DFT results

TaIrRhIn [I-4m2] was studied in PBEsol (remark: doubtful), where its Drude plasma energy (in the basal plane) equals 1.748 eV.

Nb1 V5 [P-3m1] was studied in r2SCAN (remark: doubtful), where its Drude plasma energy (in the basal plane) equals 5.558 eV.